At the r2SCAN+rVV10 level, IrF5 (iridium(V) fluoride) in C2/c shows a gap slope with pressure of -9.8 meV/GPa, a theoretical gap slope with log volume of 0.23 eV, a theoretical least direct gap slope with log volume of 0.18 eV, a log moment slope with log volume of 0.09 and a hydrostatic bulk modulus of 23.6 GPa. At the DFT-r2SCAN level, KNd(SO4)2·H2O in P21/c (remark: 4f levels left out) shows a gap slope with pressure of 136 meV/GPa, a theoretical gap slope with log volume of -4.49 eV, a theoretical least direct gap slope with log volume of -4.51 eV and a hydrostatic bulk modulus of 33.0 GPa. According to r2SCAN+U, V12O29 in P-1 has a gap slope with pressure of -20.6 meV/GPa, a theoretical gap slope with log volume of 1.37 eV, a theoretical least direct gap slope with log volume of 0.97 eV, a log moment slope with log volume of -0.26 and a hydrostatic bulk modulus of 66.4 GPa. At the DFT-r2SCAN level, NbVO5 in P4/nmm shows a gap slope with pressure of 2.4 meV/GPa, a theoretical gap slope with log volume of -0.21 eV, a theoretical least direct gap slope with log volume of -0.21 eV and a hydrostatic bulk modulus of 85.9 GPa. At the r2SCAN+rVV10 level, C10H16Ag2I4N4 in P-1 shows a gap slope with pressure of 28.0 meV/GPa, a theoretical gap slope with log volume of -0.37 eV, a theoretical least direct gap slope with log volume of -0.25 eV and a hydrostatic bulk modulus of 13.3 GPa. According to r2SCAN+rVV10, AlPSe in P21/m has a gap slope with pressure of -7.8 meV/GPa, a theoretical gap slope with log volume of 0.13 eV, a theoretical least direct gap slope with log volume of 0.07 eV and a hydrostatic bulk modulus of 16.8 GPa. According to r2SCAN+U, Sr2YCo2GaO7 in Ima2 has a gap slope with pressure of -23.6 meV/GPa, a theoretical gap slope with log volume of 2.65 eV, a theoretical least direct gap slope with log volume of -0.25 eV, a log moment slope with log volume of 0.19 and a hydrostatic bulk modulus of 112 GPa. According to DFT-r2SCAN, RhTl2NaF6 in Fm-3m has a gap slope with pressure of 22.2 meV/GPa, a theoretical gap slope with log volume of -1.16 eV, a theoretical least direct gap slope with log volume of -1.06 eV and a hydrostatic bulk modulus of 52.3 GPa. At the r2SCAN+rVV10 level, Ba2BiAlS5 in Pnma shows a gap slope with pressure of -14.4 meV/GPa, a theoretical gap slope with log volume of 0.49 eV, a theoretical least direct gap slope with log volume of 0.78 eV and a hydrostatic bulk modulus of 34.2 GPa. According to r2SCAN+rVV10, BaCa2Te3 in P-3m1 has a gap slope with pressure of -67.8 meV/GPa, a theoretical gap slope with log volume of 2.58 eV, a theoretical least direct gap slope with log volume of 1.74 eV and a hydrostatic bulk modulus of 38.1 GPa. According to r2SCAN+rVV10, C8H13I2NO in P21 has a gap slope with pressure of -46.0 meV/GPa, a theoretical gap slope with log volume of 0.46 eV, a theoretical least direct gap slope with log volume of 0.11 eV and a hydrostatic bulk modulus of 10.1 GPa. According to r2SCAN+U, CoSr2O2Cl2 in I4/mmm has a gap slope with pressure of -14.0 meV/GPa, a theoretical gap slope with log volume of 0.81 eV, a theoretical least direct gap slope with log volume of 0.70 eV, a log moment slope with log volume of 0.04 and a hydrostatic bulk modulus of 58.3 GPa. At the r2SCAN+U level, MnCa3O4 in C2/m shows a gap slope with pressure of -29.9 meV/GPa, a theoretical gap slope with log volume of 3.74 eV, a theoretical least direct gap slope with log volume of 3.77 eV, a log moment slope with log volume of 0.07 and a hydrostatic bulk modulus of 125 GPa. At the DFT-r2SCAN level, CuTmS2 in Pnma (remark: 4f levels left out) shows a gap slope with pressure of -18.2 meV/GPa, a theoretical gap slope with log volume of 1.47 eV, a theoretical least direct gap slope with log volume of 0.71 eV and a hydrostatic bulk modulus of 81.1 GPa. At the DFT-r2SCAN level, cubic strontium hafnium oxide in Pm-3m shows a gap slope with pressure of 12.3 meV/GPa, a theoretical gap slope with log volume of -2.15 eV, a theoretical least direct gap slope with log volume of -0.47 eV and a hydrostatic bulk modulus of 175 GPa. According to DFT-r2SCAN, CdCa2P2 in Cmc21 has a gap slope with pressure of -29.1 meV/GPa, a theoretical gap slope with log volume of 1.49 eV and a hydrostatic bulk modulus of 51.3 GPa. According to DFT-r2SCAN, Ca2BiO6As in Cmc21 has a gap slope with pressure of 3.4 meV/GPa, a theoretical gap slope with log volume of -0.22 eV, a theoretical least direct gap slope with log volume of -0.49 eV and a hydrostatic bulk modulus of 66.1 GPa. According to r2SCAN+rVV10, P2S7 in P21/c has a gap slope with pressure of -90.4 meV/GPa, a theoretical gap slope with log volume of 1.10 eV, a theoretical least direct gap slope with log volume of 1.13 eV and a hydrostatic bulk modulus of 12.1 GPa. According to r2SCAN+U, Sr2NiP2O8 in P21/c has a gap slope with pressure of -1.7 meV/GPa, a theoretical gap slope with log volume of 0.12 eV, a log moment slope with log volume of -0.01 and a hydrostatic bulk modulus of 74.6 GPa. According to r2SCAN+U, Mn4CaO8 in C2/m has a gap slope with pressure of -31.8 meV/GPa, a theoretical gap slope with log volume of 2.47 eV, a theoretical least direct gap slope with log volume of 0.75 eV, a log moment slope with log volume of 0.18 and a hydrostatic bulk modulus of 77.8 GPa. At the r2SCAN+rVV10 level, SnGa2MgAs4 in I-42m shows a gap slope with pressure of 87.1 meV/GPa, a theoretical gap slope with log volume of -5.56 eV, a theoretical least direct gap slope with log volume of -5.56 eV and a hydrostatic bulk modulus of 63.8 GPa. According to DFT-r2SCAN, K3Yb(SO4)3 in Cc has a gap slope with pressure of 17.6 meV/GPa, a theoretical gap slope with log volume of -0.59 eV, a theoretical least direct gap slope with log volume of -0.63 eV, a log moment slope with log volume of 0.00 and a hydrostatic bulk modulus of 33.7 GPa. According to r2SCAN+rVV10, Al3Te3I in Pnma has a gap slope with pressure of -47.7 meV/GPa, a theoretical gap slope with log volume of 0.76 eV, a theoretical least direct gap slope with log volume of 0.96 eV and a hydrostatic bulk modulus of 16.0 GPa. According to DFT-r2SCAN, TiZrSr2O6 in Fm-3m has a gap slope with pressure of 15.9 meV/GPa, a theoretical gap slope with log volume of -2.83 eV, a theoretical least direct gap slope with log volume of -2.83 eV and a hydrostatic bulk modulus of 178 GPa. At the DFT-r2SCAN level, Y6Sr7SF30 in R-3 shows a gap slope with pressure of 47.2 meV/GPa, a theoretical gap slope with log volume of -4.43 eV, a theoretical least direct gap slope with log volume of -4.43 eV and a hydrostatic bulk modulus of 93.9 GPa. At the DFT-r2SCAN level, Ga4CdAs4Se in R3m shows a gap slope with pressure of 104 meV/GPa, a theoretical gap slope with log volume of -6.99 eV, a theoretical least direct gap slope with log volume of -6.99 eV and a hydrostatic bulk modulus of 67.2 GPa. At the r2SCAN+rVV10 level, BiBa5SbO2 in P4/mmm shows a gap slope with pressure of -20.4 meV/GPa, a theoretical gap slope with log volume of 0.84 eV, a theoretical least direct gap slope with log volume of 0.84 eV and a hydrostatic bulk modulus of 41.1 GPa. According to DFT-r2SCAN, AlFeKH6 in P312 has a gap slope with pressure of 15.2 meV/GPa, a theoretical gap slope with log volume of -0.69 eV, a theoretical least direct gap slope with log volume of -0.77 eV and a hydrostatic bulk modulus of 45.2 GPa. At the DFT-r2SCAN level, NaCu2NbS4 in Ama2 shows a gap slope with pressure of -80.4 meV/GPa, a theoretical gap slope with log volume of 0.87 eV, a theoretical least direct gap slope with log volume of 0.67 eV and a hydrostatic bulk modulus of 10.8 GPa. According to DFT-r2SCAN, NASICON NTP has a gap slope with pressure of 27.6 meV/GPa, a theoretical gap slope with log volume of -3.14 eV, a theoretical least direct gap slope with log volume of -2.64 eV and a hydrostatic bulk modulus of 114 GPa. At the DFT-r2SCAN level, CaZnGe2O6 in C2/c shows a gap slope with pressure of 24.7 meV/GPa, a theoretical gap slope with log volume of -1.91 eV, a theoretical least direct gap slope with log volume of -1.18 eV and a hydrostatic bulk modulus of 77.4 GPa. At the r2SCAN+U level, VScF7 in Cmcm shows a gap slope with pressure of -14.3 meV/GPa, a theoretical gap slope with log volume of 1.24 eV, a theoretical least direct gap slope with log volume of 1.24 eV, a log moment slope with log volume of 0.19 and a hydrostatic bulk modulus of 86.4 GPa.